Computed values

## BAl3N3P [Amm2]
r²SCAN results
remark: without LO-TO splitting
highest zone-center phonon frequency: 813 cm-1